Computed values

crystal	space group	case	method	remark	result
Ga dangling bond with three N back-bonds and added SH near the SiO₂ interface on the polar faces of Al₀.₂₅Ga₀.₇₅N	-	in Al₀.₂₅Ga₀.₇₅N, 0.6 Å from the metal-polar Al₀.₂₅Ga₀.₇₅N(0001)/SiO₂ interface (no. 1)	HISS	one site in one model; the site was built around H, so may be tight; a lower structure may be missing; the passivant also bonds to other atoms; a nearby site is lower; a lower state of another sort isn't counted; its depth differs with its charge; not checked against measurements	free-radical SH binding energy (positive for binding), total charge 0 unchanged 2.76 eV; E_bind (gas-phase SH radical reference, >0 = bound), E_F at midgap of Al₀.₂₅Ga₀.₇₅N 1.48 eV; binding energy (bound if positive) w.r.t. the free SH radical, n-type limit with E_F at the CBM of Al₀.₂₅Ga₀.₇₅N 2.41 eV
Si(100)-(2×1), with one F on each dimer atom	-	C atom (in C5H2F6O2; bonded to O and 2 C) of reacted hexafluoroacetylacetone (enol) (inserted into a surface Si-Si bond), coverage 0.85 per nm²	r2SCAN ΔSCF on r2SCAN+rVV10 geometries	not checked against measurements; other products may be lower	C 1s core-level shift (CLS) with respect to the C atom of the free Hhfac molecule that is bonded to O and 2 C and lies 1.23, 1.43 and 1.54 Å from its heavy neighbours -1.95 eV; initial-state part of the C 1s shift (relative to C bonded to O and 2 C in gaseous Hhfac, 1.23, 1.43 and 1.54 Å from its heavy neighbours) -0.30 eV; final-state (screening) part of the C 1s shift (relative to C bonded to O and 2 C in gaseous Hhfac, 1.23, 1.43 and 1.54 Å from its heavy neighbours) -1.65 eV
gaseous Mn(OH)(hfac)	-	name: (hexafluoroacetylacetonato)(hydroxo)manganese	G0W0@ωB97X-D3(BJ)//ωB97X-D3(BJ)	not checked against measurements	ionization energy of occupied level 7, counted from the highest, degenerate levels grouped 11.3 eV; ionization energy of occupied level 8, counted from the highest, degenerate levels grouped 11.6 eV; ionization energy of occupied level 9, counted from the highest, degenerate levels grouped 12.0 eV; ionization energy of occupied level 10, counted from the highest, degenerate levels grouped 12.7 eV; ionization energy of occupied level 11, counted from the highest, degenerate levels grouped 12.8 eV; ionization energy of occupied level 12, counted from the highest, degenerate levels grouped 12.8 eV
amorphous Ga-Zn oxide (Ga:Zn = 1:2)	-	O atom (of those within 4 Å) whose 1s level changes most at interstitial H (charge -1)	LAK on r2SCAN geometries	such values missed their lab check; a learned potential made the glass; some sites include a lasting rearrangement of the glass; most sites probably have a lower form	mean magnitude of the ¹⁷O quadrupolar coupling constant C_Q over the 6 sites coordinated by 1 Ga and 3 Zn 2.83 MHz; mean ¹⁷O abs(C_Q), 5 sites bonded to 4 Zn 2.60 MHz
a-InGaZnO (In:Ga:Zn = 2:1:3)	-	O atom (bonded to 3 In and 1 Ga; to 3 In without the defect; 3.70 Å from the defect) at interstitial H (charge -1; as a hydroxyl; nearest metals Zn at 2.5 Å, Zn at 2.5 Å, In at 2.7 Å, Ga at 2.7 Å and Zn at 3.2 Å)	r2SCAN	such values missed their lab check; a learned potential made the glass; it may ionize in a larger cell; metals trap two of the electrons, and in HSE06 such forms are almost never as stable as charge +1	¹⁷O C_Q -2.01 MHz; EFG asymmetry parameter η 0.69
tungsten nitride (WN)	#221	one S atom captured by the N monovacancy, S with 4 W and 8 N neighbors, incl. vacancy formation, μ_S from H₂S with H₂ released, μ_N from pure N	r2SCAN	not checked against measurements	E_sol (no ZPE) 2.77 eV; solution energy E_sol including zero-point energy 2.71 eV
decomposition of SiH₂Cl₂* to SiHCl₂* + H* over silicon-terminated Mo₃Si(110) with preadsorbed fluorine (14.8 atoms/nm²)	-	surface cell area 1.35 nm²	rev-vdW-DF2	the layer has a lower arrangement that the search missed; the surface itself rearranges; counts from the reactant's rearranged layer; may include a further rebuilding of the surface	d(Si–H) at the transition state for the bond being cleaved 2.72 Å; abs(ν_imag) at the TS, rigid slab 366 cm^-1; q_ads(TS), net Bader charge -0.31 e; ZPE difference between transition state and initial state -0.04 eV
P diffusion along the coincidence interface of Cu(111) with Ta-terminated WC-type TaN(0001)	-	matched at 4:3 surface cells, rotated by 30°, TaN strained by -0.6% and -0.6%	PBEsol	the same calculation in r2SCAN missed its lab check; an idealized interface; may depend on the cell's width	activation energy in the easiest direction minus the bulk value -0.68 eV; Q_gb − Q_v + E_seg (minimum over directions, E_seg < 0 for segregation) -1.43 eV
hydroxylated anatase TiO2(001), with 4.7 terminal OH per nm²	-	O atom (in F2HOTi; bonded to H and Ti, and to Ti of the surface; donating an H bond to O) of the adsorbed product of the step O-TiF3* + H2O → O-TiF2(OH)* + HF (earlier: TiF4 binds at O-H and loses F as HF), coverage 0.78 per nm²	PBEsol ΔSCF on r2SCAN+rVV10 geometries	its lab check passed, but had no case like this; the real surface's full reconstruction is left out; the product may have lower forms	E_B(O 1s) (adsorbate-free surface E_vac = 0, calibrated to one experimental line) 536.70 eV; O 1s CLS relative to the substrate component 1.02 eV
hafnium sulfide (HfS₂)	#164	decohesion between adjacent (10-10) planes, 1T polytype, cleaved between atomic planes 1.05 Å apart, S-terminated on both sides	r2SCAN+rVV10	not checked against measurements	rigid W_sep (both faces together, unrelaxed) 2.34 J m⁻²; σ_max of the rigid traction–separation curve 16.2 GPa; critical opening δ_c at peak cohesive stress 0.53 Å; rigid decohesion energy per bond crossing the cleavage plane 1.56 eV
gallium zinc oxide (amorphous, 1 Ga per 5 Zn)	-	O atom (bonded to 1 Ga and 3 Zn; 3.13 Å from the defect) at an O vacancy (charge 0; the missing O was bonded to 1 Ga and 2 Zn; nearest metals Ga at 1.5 Å, Zn at 1.5 Å, Zn at 2.2 Å, Zn at 3.2 Å and Zn at 3.6 Å)	r2SCAN	not checked against measurements; a learned potential made the glass; with the core hole its sign may differ	initial-state O 1s core-level binding energy shift relative to the O average in the defect-free film 0.13 eV; initial-state O 1s core-level shift (CLS) from the same atom's binding energy in the pristine structure -0.13 eV
Al_Si near the SiO₂/Si(001) interface	-	3.6 angstroms inside the silicon from interface 1	HSE06	one site in one model; this method missed its lab check	Fermi energy relative to the Si VBM at which charge states 0 and -1 are equally stable 0.12 eV
h-BN	P63/mmc	B on N's site next to Mg on B's site, at the measured lattice, charge +1	r2SCAN	the vacancy's electrons may be shared out unevenly	B Bader charge averaged over 2 atoms located 1.7 Å from the center of the defect 1.30 e; atoms-in-molecules (AIM) charge of one boron atom 1.9 Å from the defect's center 1.19 e; N Bader charge averaged over 2 atoms located 2.3 Å from the center of the defect -2.26 e; N Bader charge averaged over 2 atoms located 2.7 Å from the center of the defect -2.20 e; atoms-in-molecules (AIM) charge of one boron atom 2.7 Å from the defect's center 2.21 e; N Bader charge averaged over 2 atoms located 2.9 Å from the center of the defect -2.22 e
zincite (ZnO)	-	Cu on the Zn site adjacent to S on the O site, charge +2, spin 1/2, about C1 symmetry, nucleus: Zn with 4 O at 1.91 to 2.03 Å and 1 Cu at 2.59 Å, 2.59 Å from the atom with the most spin	PBEsol on HSE06 geometries	the sign means little, as η is near 1	C_Q(⁶⁷Zn) 15.6 MHz
reaction Al(CH3CH(CH2)CH3)2Cl* → Al(CH3CH(CH2)CH3)Cl* + CH3CH(CH2)CH3* on Al/Cu-terminated η2-CuAl(001) (axes b < c < a)	-	-	harmonic transition-state theory on RPBE//rev-vdW-DF2	no saddle was found on the path	log10 of the forward rate coefficient in s⁻¹ at 200 °C 13.0; log10 of the forward rate coefficient in s⁻¹ at 300 °C 13.1; log10 of the forward rate coefficient in s⁻¹ at 400 °C 13.1; common logarithm of the rate constant of the back reaction in s⁻¹ per site, at 300 °C and unit coverages 8.5; common logarithm of the reaction probability per molecule striking the surface from the gas at 300 °C -3.0
gaseous GaCl3(NH3)	-	name: amminetrichlorogallium	G0W0@ωB97X-D3(BJ)//ωB97X-D3(BJ)	not checked against measurements	ionization energy of occupied level 2, counted from the highest, degenerate levels grouped 11.6 eV; ionization energy of occupied level 3, counted from the highest, degenerate levels grouped 11.7 eV; ionization energy of occupied level 4, counted from the highest, degenerate levels grouped 13.0 eV; ionization energy of occupied level 5, counted from the highest, degenerate levels grouped 13.9 eV; ionization energy of occupied level 6, counted from the highest, degenerate levels grouped 16.6 eV; ionization energy of occupied level 7, counted from the highest, degenerate levels grouped 19.4 eV